Relaxed structures from a DFT study of Pd at the Σ17 (530)[001] symmetric tilt grain boundary in bcc Mo

They can include metastable forms and reference structures, such as a clean host or a free molecule. Learned potentials proposed many of the starting structures, and made any amorphous part.

A slab (144 Mo and 1 Pd atoms), relaxed in r2SCAN with the first 24 atoms held:
145
Lattice="9.4523 0 0 4.7262 9.186 0 0 0 38.2" pbc="T T F"
Mo 6.023 6.921 17.161
Mo 9.173 6.921 17.161
Mo 12.324 6.921 17.161
Mo 4.504 4.785 17.497
Mo 7.655 4.785 17.497
Mo 10.805 4.785 17.497
Mo 2.467 2.535 18.453
Mo 5.617 2.535 18.453
Mo 8.768 2.535 18.453
Mo 0.922 0.34 18.576
Mo 4.073 0.34 18.576
Mo 7.224 0.34 18.576
Mo 3.309 4.919 19.626
Mo 6.46 4.919 19.626
Mo 9.611 4.919 19.626
Mo 4.865 7.111 19.786
Mo 8.016 7.111 19.786
Mo 11.166 7.111 19.786
Mo 2.136 0.156 20.697
Mo 5.287 0.156 20.697
Mo 8.438 0.156 20.697
Mo 3.657 2.296 21.05
Mo 6.808 2.296 21.05
Mo 9.958 2.296 21.05
Pd 9.082 6.294 6.009
Mo 4.352 4.034 6.487
Mo 7.479 4.047 6.461
Mo 10.678 4.046 6.456
Mo 2.789 2.071 6.91
Mo 5.91 2.07 6.912
Mo 9.077 2.136 6.887
Mo 9.071 9.081 7.421
Mo 5.918 9.097 7.476
Mo 12.23 9.094 7.474
Mo 7.423 7.003 7.919
Mo 10.722 7.003 7.919
Mo 4.346 6.971 7.959
Mo 2.776 4.774 8.414
Mo 5.918 4.772 8.415
Mo 9.073 4.771 8.426
Mo 4.348 2.569 9.039
Mo 7.5 2.595 9.025
Mo 10.649 2.595 9.025
Mo 2.768 0.43 9.541
Mo 5.92 0.428 9.54
Mo 9.069 0.441 9.54
Mo 9.072 7.454 10.037
Mo 5.915 7.452 10.076
Mo 12.23 7.452 10.078
Mo 4.349 5.297 10.613
Mo 7.499 5.304 10.595
Mo 10.651 5.304 10.594
Mo 2.768 3.144 11.168
Mo 5.923 3.143 11.169
Mo 9.072 3.147 11.166
Mo 1.194 0.98 11.713
Mo 4.345 0.971 11.712
Mo 7.495 0.98 11.713
Mo 4.346 8.011 12.231
Mo 7.498 8.008 12.231
Mo 10.645 8.008 12.232
Mo 5.926 5.853 12.782
Mo 9.076 5.858 12.771
Mo 12.226 5.854 12.783
Mo 4.347 3.682 13.32
Mo 7.499 3.686 13.317
Mo 10.648 3.686 13.317
Mo 2.765 1.529 13.87
Mo 5.915 1.529 13.87
Mo 9.066 1.53 13.871
Mo 5.918 8.549 14.404
Mo 9.069 8.548 14.404
Mo 12.22 8.549 14.404
Mo 4.371 6.406 14.926
Mo 7.523 6.406 14.927
Mo 10.673 6.405 14.927
Mo 2.802 4.207 15.454
Mo 5.952 4.207 15.454
Mo 9.103 4.209 15.451
Mo 1.13 2.083 16.062
Mo 4.282 2.083 16.063
Mo 7.432 2.084 16.061
Mo 7.425 9.075 16.515
Mo 10.576 9.075 16.515
Mo 13.727 9.075 16.515
Mo 5.074 4.442 21.68
Mo 8.225 4.442 21.68
Mo 11.375 4.442 21.68
Mo 3.503 6.64 22.147
Mo 6.654 6.64 22.147
Mo 9.805 6.64 22.147
Mo 5.165 8.767 22.747
Mo 8.316 8.767 22.747
Mo 11.467 8.767 22.747
Mo 2.012 1.775 23.276
Mo 5.162 1.775 23.276
Mo 8.313 1.775 23.276
Mo 3.561 3.919 23.8
Mo 6.712 3.919 23.8
Mo 9.863 3.919 23.8
Mo 5.134 6.085 24.33
Mo 8.285 6.085 24.33
Mo 11.436 6.085 24.33
Mo 6.717 8.241 24.885
Mo 9.868 8.241 24.885
Mo 13.018 8.241 24.885
Mo 3.567 1.226 25.427
Mo 6.718 1.226 25.427
Mo 9.869 1.226 25.427
Mo 1.988 3.38 25.973
Mo 5.139 3.38 25.973
Mo 8.29 3.38 25.973
Mo 3.563 5.53 26.489
Mo 6.714 5.53 26.489
Mo 9.865 5.53 26.489
Mo 5.138 7.7 27.032
Mo 8.289 7.7 27.032
Mo 11.44 7.7 27.032
Mo 1.992 0.672 27.6
Mo 5.143 0.672 27.6
Mo 8.294 0.672 27.6
Mo 3.564 2.817 28.148
Mo 6.715 2.817 28.148
Mo 9.865 2.817 28.148
Mo 5.138 4.989 28.663
Mo 8.289 4.989 28.663
Mo 11.44 4.989 28.663
Mo 6.717 7.142 29.167
Mo 9.867 7.142 29.167
Mo 13.018 7.142 29.167
Mo 0.414 0.148 29.788
Mo 3.565 0.148 29.788
Mo 6.716 0.148 29.788
Mo 1.987 2.349 30.268
Mo 5.138 2.349 30.268
Mo 8.288 2.349 30.268
Mo 3.564 4.478 30.732
Mo 6.715 4.478 30.732
Mo 9.866 4.478 30.732
Mo 5.141 6.657 31.29
Mo 8.292 6.657 31.29
Mo 11.442 6.657 31.29
Mo 6.721 8.615 31.71
Mo 9.872 8.615 31.71
Mo 13.023 8.615 31.71

A slab (143 Mo and 1 Pd atoms), relaxed in r2SCAN with the first 24 atoms held:
144
Lattice="9.4523 0 0 4.7262 9.186 0 0 0 38.2" pbc="T T F"
Mo 6.023 6.921 17.161
Mo 9.173 6.921 17.161
Mo 12.324 6.921 17.161
Mo 4.504 4.785 17.497
Mo 7.655 4.785 17.497
Mo 10.805 4.785 17.497
Mo 2.467 2.535 18.453
Mo 5.617 2.535 18.453
Mo 8.768 2.535 18.453
Mo 0.922 0.34 18.576
Mo 4.073 0.34 18.576
Mo 7.224 0.34 18.576
Mo 3.309 4.919 19.626
Mo 6.46 4.919 19.626
Mo 9.611 4.919 19.626
Mo 4.865 7.111 19.786
Mo 8.016 7.111 19.786
Mo 11.166 7.111 19.786
Mo 2.136 0.156 20.697
Mo 5.287 0.156 20.697
Mo 8.438 0.156 20.697
Mo 3.657 2.296 21.05
Mo 6.808 2.296 21.05
Mo 9.958 2.296 21.05
Mo 4.354 4.058 6.493
Mo 7.505 4.057 6.493
Mo 10.655 4.057 6.493
Mo 2.773 2.1 6.912
Mo 5.924 2.1 6.913
Mo 9.075 2.1 6.912
Mo 5.923 9.107 7.471
Mo 9.073 9.106 7.471
Mo 12.224 9.106 7.471
Mo 4.345 6.978 7.934
Mo 7.496 6.978 7.934
Mo 10.647 6.978 7.934
Mo 2.772 4.777 8.416
Mo 5.923 4.777 8.416
Mo 9.074 4.777 8.416
Mo 4.349 2.585 9.036
Mo 7.5 2.585 9.036
Mo 10.65 2.585 9.036
Mo 2.77 0.432 9.54
Mo 5.921 0.432 9.54
Mo 9.071 0.432 9.54
Mo 5.922 7.447 10.055
Mo 9.073 7.447 10.055
Mo 12.224 7.447 10.055
Mo 4.35 5.301 10.603
Mo 7.501 5.301 10.603
Mo 10.652 5.301 10.603
Mo 2.771 3.144 11.171
Mo 5.921 3.144 11.171
Mo 9.072 3.144 11.171
Mo 1.195 0.974 11.714
Mo 4.346 0.974 11.714
Mo 7.497 0.974 11.714
Mo 4.346 8.009 12.229
Mo 7.497 8.009 12.229
Mo 10.648 8.009 12.23
Mo 5.926 5.856 12.777
Mo 9.076 5.856 12.777
Mo 12.227 5.856 12.777
Mo 4.348 3.685 13.319
Mo 7.499 3.685 13.319
Mo 10.65 3.684 13.319
Mo 2.766 1.529 13.872
Mo 5.916 1.529 13.871
Mo 9.067 1.529 13.872
Mo 5.919 8.548 14.403
Mo 9.07 8.548 14.402
Mo 12.22 8.548 14.402
Mo 4.373 6.406 14.927
Mo 7.524 6.406 14.927
Mo 10.674 6.406 14.927
Mo 2.802 4.208 15.453
Mo 5.952 4.208 15.453
Mo 9.103 4.208 15.453
Mo 1.131 2.083 16.062
Mo 4.282 2.083 16.062
Mo 7.433 2.083 16.062
Mo 7.426 9.074 16.515
Mo 10.576 9.075 16.515
Mo 13.727 9.074 16.515
Mo 5.073 4.442 21.678
Mo 8.224 4.442 21.68
Mo 11.374 4.442 21.68
Mo 9.805 6.641 22.146
Mo 3.503 6.64 22.151
Mo 6.655 6.641 22.151
Mo 5.164 8.764 22.743
Mo 8.315 8.767 22.748
Mo 11.467 8.769 22.747
Mo 2.01 1.774 23.276
Mo 5.163 1.774 23.276
Mo 8.316 1.774 23.277
Mo 3.561 3.916 23.799
Mo 6.713 3.916 23.8
Mo 9.863 3.924 23.8
Mo 5.132 6.083 24.328
Mo 8.285 6.084 24.331
Mo 11.434 6.086 24.332
Mo 6.716 8.241 24.887
Mo 9.866 8.237 24.884
Mo 13.017 8.24 24.886
Mo 3.57 1.222 25.433
Mo 6.717 1.223 25.432
Mo 9.87 1.228 25.419
Mo 1.989 3.379 25.965
Mo 5.138 3.38 25.971
Mo 8.289 3.38 25.969
Mo 3.565 5.528 26.487
Mo 6.713 5.527 26.486
Mo 9.864 5.538 26.509
Mo 5.137 7.698 27.033
Mo 8.295 7.697 27.041
Mo 11.434 7.7 27.045
Mo 1.985 0.673 27.588
Mo 5.143 0.667 27.592
Mo 8.299 0.67 27.586
Mo 6.71 2.821 28.15
Mo 9.865 2.818 28.141
Mo 3.566 2.822 28.15
Mo 5.136 4.976 28.667
Mo 8.291 4.99 28.657
Mo 11.435 4.988 28.654
Mo 6.713 7.131 29.176
Mo 13.02 7.132 29.177
Mo 9.866 7.18 29.229
Mo 3.525 0.174 29.744
Mo 0.414 0.136 29.813
Mo 6.757 0.179 29.753
Mo 5.135 2.28 30.268
Mo 1.979 2.377 30.258
Mo 8.307 2.369 30.254
Mo 9.862 4.468 30.749
Mo 3.579 4.471 30.757
Mo 6.701 4.476 30.755
Mo 8.239 6.586 31.228
Mo 11.497 6.586 31.22
Mo 5.143 6.656 31.267
Mo 6.759 8.646 31.696
Mo 12.979 8.657 31.696
Pd 9.867 8.748 31.797

A slab (143 Mo and 1 Pd atoms), relaxed in r2SCAN with the first 24 atoms held:
144
Lattice="9.4523 0 0 4.7262 9.186 0 0 0 38.2" pbc="T T F"
Mo 6.023 6.921 17.161
Mo 9.173 6.921 17.161
Mo 12.324 6.921 17.161
Mo 4.504 4.785 17.497
Mo 7.655 4.785 17.497
Mo 10.805 4.785 17.497
Mo 2.467 2.535 18.453
Mo 5.617 2.535 18.453
Mo 8.768 2.535 18.453
Mo 0.922 0.34 18.576
Mo 4.073 0.34 18.576
Mo 7.224 0.34 18.576
Mo 3.309 4.919 19.626
Mo 6.46 4.919 19.626
Mo 9.611 4.919 19.626
Mo 4.865 7.111 19.786
Mo 8.016 7.111 19.786
Mo 11.166 7.111 19.786
Mo 2.136 0.156 20.697
Mo 5.287 0.156 20.697
Mo 8.438 0.156 20.697
Mo 3.657 2.296 21.05
Mo 6.808 2.296 21.05
Mo 9.958 2.296 21.05
Mo 4.354 4.058 6.492
Mo 7.505 4.057 6.492
Mo 10.656 4.058 6.492
Mo 2.774 2.1 6.912
Mo 5.924 2.1 6.912
Mo 9.075 2.1 6.912
Mo 5.923 9.107 7.471
Mo 9.073 9.107 7.471
Mo 12.224 9.107 7.471
Mo 4.345 6.978 7.934
Mo 7.496 6.978 7.934
Mo 10.647 6.978 7.934
Mo 2.772 4.778 8.416
Mo 5.923 4.778 8.416
Mo 9.074 4.778 8.416
Mo 4.348 2.586 9.036
Mo 7.499 2.586 9.036
Mo 10.65 2.586 9.036
Mo 2.77 0.432 9.54
Mo 5.921 0.432 9.54
Mo 9.071 0.432 9.54
Mo 5.922 7.447 10.055
Mo 9.073 7.447 10.055
Mo 12.224 7.447 10.055
Mo 4.351 5.301 10.603
Mo 7.501 5.301 10.603
Mo 10.652 5.301 10.603
Mo 2.771 3.144 11.171
Mo 5.922 3.144 11.171
Mo 9.073 3.144 11.171
Mo 1.195 0.974 11.714
Mo 4.346 0.974 11.714
Mo 7.497 0.974 11.714
Mo 4.346 8.009 12.229
Mo 7.497 8.009 12.229
Mo 10.648 8.009 12.229
Mo 5.926 5.856 12.777
Mo 9.077 5.857 12.777
Mo 12.227 5.856 12.777
Mo 4.348 3.685 13.319
Mo 7.499 3.685 13.319
Mo 10.65 3.685 13.319
Mo 2.765 1.529 13.871
Mo 5.916 1.529 13.871
Mo 9.067 1.529 13.872
Mo 5.919 8.548 14.403
Mo 9.07 8.549 14.403
Mo 12.22 8.548 14.402
Mo 4.373 6.406 14.927
Mo 7.524 6.406 14.928
Mo 10.674 6.406 14.927
Mo 2.802 4.208 15.452
Mo 5.953 4.208 15.453
Mo 9.103 4.209 15.452
Mo 1.131 2.083 16.062
Mo 4.282 2.083 16.062
Mo 7.432 2.083 16.062
Mo 7.426 9.075 16.515
Mo 10.577 9.075 16.515
Mo 13.727 9.075 16.515
Mo 5.073 4.441 21.678
Mo 8.223 4.444 21.683
Mo 11.375 4.444 21.683
Mo 3.504 6.641 22.147
Mo 6.651 6.64 22.146
Mo 9.803 6.64 22.147
Mo 5.163 8.772 22.749
Mo 8.313 8.765 22.747
Mo 11.465 8.765 22.748
Mo 2.01 1.776 23.278
Mo 5.162 1.774 23.274
Mo 8.312 1.775 23.278
Mo 3.56 3.921 23.8
Mo 6.709 3.92 23.8
Mo 9.861 3.918 23.799
Mo 5.131 6.087 24.325
Mo 8.284 6.084 24.338
Mo 11.43 6.083 24.337
Mo 6.714 8.237 24.88
Mo 9.865 8.242 24.885
Mo 13.015 8.239 24.883
Mo 3.566 1.228 25.423
Mo 6.716 1.228 25.424
Mo 9.867 1.231 25.44
Mo 1.981 3.381 25.977
Mo 5.137 3.381 25.971
Mo 8.292 3.381 25.975
Mo 3.564 5.534 26.485
Mo 6.705 5.534 26.484
Mo 9.863 5.525 26.493
Mo 5.136 7.696 27.033
Mo 8.289 7.702 27.035
Mo 11.436 7.702 27.034
Mo 1.989 0.67 27.58
Mo 5.139 0.668 27.598
Mo 8.289 0.67 27.582
Mo 3.555 2.815 28.146
Mo 6.718 2.815 28.145
Mo 9.863 2.841 28.178
Mo 8.262 4.996 28.642
Mo 11.462 4.999 28.644
Mo 5.136 4.989 28.686
Mo 9.863 7.117 29.18
Mo 6.715 7.155 29.172
Mo 13.012 7.156 29.175
Mo 0.412 0.149 29.777
Mo 3.565 0.156 29.765
Mo 6.704 0.157 29.762
Mo 2.04 2.279 30.226
Mo 8.229 2.272 30.233
Mo 5.132 2.382 30.256
Mo 3.533 4.476 30.715
Mo 6.737 4.47 30.712
Pd 9.865 4.495 30.791
Mo 5.138 6.661 31.297
Mo 8.269 6.753 31.329
Mo 11.461 6.759 31.333
Mo 9.863 8.642 31.72
Mo 6.698 8.591 31.754
Mo 13.037 8.596 31.751
